Formula  Symmetry  Case  lab value  Functional  Remark  Result
Al3 Mo1 Sc4  No. 139  -  -  DFT (PBEsol)  -  bulk modulus B_0 93 GPa
Cd4 Hg2 S1 Te5  No. 156  +1% biaxial strain in the (0001) plane  -  r2SCAN meta-GGA  without LO-TO splitting  highest Γ-point phonon frequency 260 cm-1
HfTiCN  R3m  at 7.5 GPa  -  DFT (PBEsol)  -  calculated energy band gap 0.0 eV
Cu1 Hf1 In1 Pd1  No. 216  -  -  DFT (PBEsol)  without LO-TO splitting  highest Γ-point phonon frequency 162 cm-1
TiCo5  Cmmm  -  -  DFT (PBEsol)  -  volume per atom 11 Å³ per atom
In4GaAl3As8  P-4m2  -  -  M08-HX  -  calculated energy band gap 3.7 eV
Ag1 Ga2 Sn1 Sr1  No. 44  -  -  HISS  -  calculated energy band gap 0.0 eV
Ni1 Pt2 Ru5  No. 139  -  -  PET-OMat-S (machine-learned potential)  without LO-TO splitting  highest Γ-point phonon frequency 208 cm-1
Au1 In2 Pt1  No. 164  -  -  DFT (PBEsol)  -  bulk modulus B_0 109 GPa
Al2 Ga1 N4 Sc1  No. 160  -  -  HSE06 hybrid DFT  -  calculated energy band gap 3.9 eV
Nb3 Se1  No. 223  -  -  PBEsol+DMFT  -  largest persistent d-electron local moment in the paramagnet 0.061 μB; maximum instantaneous local moment of a d shell 1.721 μB; quasiparticle mass enhancement factor m*/m_b 1.083
Lu1 N2 Ti1  No. 166  -  -  AM05  -  volume per atom 11 Å³ per atom
SnPb4Se2Te3  R3m  -  -  r2SCAN meta-GGA  doubtful  conduction-band effective mass 0.15 m0
Cd3 Cu2 Fe1 O6  No. 12  -  -  DFT (PBEsol)  -  DOS near E_F (about ±0.4 eV) 0.241 states/eV per atom; spin polarization P close to the Fermi level -42.29 %; maximum site-projected spin moment 2.595 μB
In1 Mg3 Pt2  No. 123  -  -  HSE06 hybrid DFT  -  calculated energy band gap 0.0 eV
Cd5 S3 Se1 Te1  No. 160  -  -  r2SCAN meta-GGA  -  mass density 5.150 g/cm^3; mean NN distance 2.593 angstrom; length of lattice vector a 4.287 angstrom; c lattice constant 52.55 angstrom; Cd-site bond length averaged over the 4 nearest neighbours 2.630 angstrom
Br2 H1 K1  No. 15  on the lattice of KHI2  -  HSE06 hybrid DFT  -  calculated energy band gap 5.4 eV
Cs1 F4 Li1 Rb2  No. 44  -  -  PBE0  -  calculated energy band gap 7.8 eV
Al4 As6 Ga1 In1  No. 156  -  -  r2SCAN meta-GGA  -  calculated energy band gap 1.0 eV
Au3 Ta1  No. 187  -  -  DFT-LDA  doubtful: it includes the strain energy of another functional's geometry  energy relative to the P4/mmm phase 71.40 meV atom⁻¹
Cd2Zn3S3Se2  R3m  -  -  r2SCAN meta-GGA  without LO-TO splitting  highest Γ-point phonon frequency 324 cm-1
Ga2 N4 Si1 Zn1  No. 121  -  -  DFT-LDA  -  volume per atom 11 Å³ per atom
H2 I1 Na1  No. 11  -  -  r2SCAN+D4  -  volume per atom 24 Å³ per atom
Ni3 Pb1  No. 221  -  -  PET-OMat-S (machine-learned potential)  -  volume per atom 14 Å³ per atom
Ag1 Cu3 Ge2 S4 Te2  No. 1  -  -  r2SCAN+D3(BJ)  -  conduction-band effective mass 0.13 m0
wurtzite beryllium telluride  No. 186  +1.5% biaxial strain in the (11-20) plane  unstrained BeTe (zinc blende, F-43m): band gap = 2.8 eV (300 K, indirect, optical reflection)  HSE06 hybrid DFT  -  calculated energy band gap 2.8 eV
Cs2 F5 Ni1  No. 123  -3.6% uniaxial strain along [001]  -  PBEsol+U  -  maximum site-projected spin moment 2.197 μB
strontium thiogallate  No. 97  -  -  DFT (PBEsol)  -  second-order elastic constant C33 116.7 GPa; second-order elastic constant C44 23.03 GPa; frequency of the highest optical mode at Γ in the computed cell 392.7 cm-1; VRH Poisson's ratio 0.243; polycrystalline longitudinal sound velocity 4.381 km/s; shear sound speed (polycrystalline) 2.554 km/s
Au3 C6 Li1 Na2  No. 155  -  -  BLYP  -  E_form -0.1 eV atom⁻¹
Cd1 Cu2 Se1 Sn1 Te3  No. 8  -  -  HSEsol  -  calculated lowest direct bandgap 0.674 eV
CsBeAs  P-6m2  -  -  WC  -  minimum optical phonon frequency ω_min at the Γ point (imaginary modes negative) 70.42 cm-1
BaCdH2O2F2  Pm  -  -  PBEsol+D3(BJ)  doubtful  direction-averaged hole mass m_h (harmonic mean) 3.897 m0